Calculated properties

At the r2SCAN meta-GGA level, MgLi₂Sb [F4̄3m, No. 216] shows a mean atomic volume of 20.6 Å3/atom.